Simulation summary

Task: estimate the r2SCAN result for BaZn2O3 (Immm).
Answer: ρ_calc 6.57 g/cc, signed distance to the hull of all other phases (positive above) 23 meV/atom and atomisation energy per atom 4.26 eV atom⁻¹

Q: What does revTPSS give for Sc4CN (P2/m)?
A: The ρ_calc is 3.38 g/cc and the electronic density of states at the Fermi level N(E_F) is 1.04 per eV per atom.

Task: estimate the r2SCAN+rVV10 result for CuBe2AlTe4 (I-42m).
Answer: ρ_calc 5.20 g/cc, signed distance to the hull of all other phases (positive above) 17 meV/atom and atomisation energy per atom 3.62 eV atom⁻¹

Task: estimate the r2SCAN+rVV10 result for orthorhombic strontium bismuth tantalum oxide (Cmc21).
Answer: ρ_calc 8.84 g/cc, signed distance to the hull of all other phases (positive above) -25 meV/atom and atomisation energy per atom 6.18 eV atom⁻¹
As measured, it has a density of 8.785 g/cm³ (orthorhombic layered perovskite, theoretical density from lattice constants).

Q: What does r2SCAN give for Co2ZnSi (P4/mmm)?
A: The ρ_calc is 8.05 g/cc, the signed distance to the hull of all other phases (positive above) is -4 meV/atom, the atomisation energy per atom is 4.17 eV atom⁻¹ and the electronic density of states at the Fermi level N(E_F) is 0.24 per eV per atom.

Task: estimate the revTPSS result for Ta3AlC (Cmcm).
Answer: ρ_calc 13.22 g/cc and electronic density of states at the Fermi level N(E_F) 0.38 per eV per atom

Task: estimate the r2SCAN+rVV10 result for Ca2InCl5 (Cmcm).
Answer: ρ_calc 2.71 g/cc, signed distance to the hull of all other phases (positive above) 33 meV/atom and atomisation energy per atom 4.01 eV atom⁻¹

Task: estimate the r2SCAN result for FeNiCuGe2 (P3m1).
Answer: ρ_calc 7.89 g/cc, signed distance to the hull of all other phases (positive above) 108 meV/atom, atomisation energy per atom 4.21 eV atom⁻¹ and electronic density of states at the Fermi level N(E_F) 0.37 per eV per atom

Q: What does r2SCAN give for Ti3Pd4 (I4/mmm)?
A: The ρ_calc is 8.68 g/cc, the signed distance to the hull of all other phases (positive above) is 21 meV/atom, the atomisation energy per atom is 4.93 eV atom⁻¹ and the electronic density of states at the Fermi level N(E_F) is 0.67 per eV per atom.

Q: What does r2SCAN+rVV10 give for Na2HgSiTe4 (I-4)?
A: The ρ_calc is 4.73 g/cc, the signed distance to the hull of all other phases (positive above) is 55 meV/atom and the atomisation energy per atom is 2.71 eV atom⁻¹.

Q: What does r2SCAN+rVV10 give for CuSbS (Pnma)?
A: The ρ_calc is 5.44 g/cc, the signed distance to the hull of all other phases (positive above) is 49 meV/atom and the atomisation energy per atom is 3.53 eV atom⁻¹.

Task: estimate the r2SCAN result for BaSr2In6O12 (P-6).
Answer: ρ_calc 6.91 g/cc, signed distance to the hull of all other phases (positive above) 18 meV/atom and atomisation energy per atom 4.78 eV atom⁻¹

Q: What does r2SCAN give for SmLu3 (P63/mmc)?
A: The ρ_calc is 9.13 g/cc and the electronic density of states at the Fermi level N(E_F) is 1.10 per eV per atom.

Task: estimate the r2SCAN result for Ta4NiAl (P4/mcc).
Answer: ρ_calc 13.70 g/cc, signed distance to the hull of all other phases (positive above) 46 meV/atom, atomisation energy per atom 6.91 eV atom⁻¹ and electronic density of states at the Fermi level N(E_F) 0.70 per eV per atom

Q: What does r2SCAN give for SnTe (R3m)?
A: The ρ_calc is 6.22 g/cc, the signed distance to the hull of all other phases (positive above) is -37 meV/atom and the atomisation energy per atom is 3.03 eV atom⁻¹.
In the lab, SnTe (Fm-3m) shows a density of 6.45 g/cm³ (298 K) and a cohesive energy of 568 kJ/mol (heats of formation).

Q: What does r2SCAN give for ArCo12Al38 (Cm) (no spin)?
A: The ρ_calc is 4.06 g/cc, the atomisation energy per atom is 4.05 eV atom⁻¹ and the electronic density of states at the Fermi level N(E_F) is 0.294 per eV per atom.

Task: estimate the r2SCAN+rVV10 result for Ge2AsTe4 (C2/m).
Answer: ρ_calc 6.19 g/cc, signed distance to the hull of all other phases (positive above) 80 meV/atom, atomisation energy per atom 2.97 eV atom⁻¹ and electronic density of states at the Fermi level N(E_F) 0.32 per eV per atom

Task: estimate the r2SCAN+rVV10 result for CaBiO3 (R3).
Answer: ρ_calc 6.72 g/cc, signed distance to the hull of all other phases (positive above) 15 meV/atom and atomisation energy per atom 4.73 eV atom⁻¹

Task: estimate the r2SCAN+U+rVV10 result for CuVO(SeO3)2 (P21/c).
Answer: ρ_calc 4.45 g/cc and signed distance to the hull of all other phases (positive above) 3 meV/atom

Q: What does r2SCAN give for Mg2NbN3 (P21/c)?
A: The ρ_calc is 4.84 g/cc, the signed distance to the hull of all other phases (positive above) is 10 meV/atom and the atomisation energy per atom is 5.27 eV atom⁻¹.

Q: What does r2SCAN give for Ti3Sn7O20 (Cmmm)?
A: The ρ_calc is 6.18 g/cc, the signed distance to the hull of all other phases (positive above) is 30 meV/atom and the atomisation energy per atom is 5.40 eV atom⁻¹.

Q: What does PBEsol give for TiCrC2 (P63/mmc)?
A: The ρ_calc is 5.80 g/cc, the signed distance to the hull of all other phases (positive above) is 34 meV/atom and the electronic density of states at the Fermi level N(E_F) is 0.10 per eV per atom.

Task: estimate the r2SCAN result for Hf2SiAs3 (P-4m2).
Answer: ρ_calc 9.34 g/cc, signed distance to the hull of all other phases (positive above) 12 meV/atom, atomisation energy per atom 5.16 eV atom⁻¹ and electronic density of states at the Fermi level N(E_F) 0.26 per eV per atom

Q: What does r2SCAN give for Ba3Sc2WO9 (P-3m1)?
A: The ρ_calc is 6.56 g/cc, the signed distance to the hull of all other phases (positive above) is -46 meV/atom and the atomisation energy per atom is 6.51 eV atom⁻¹.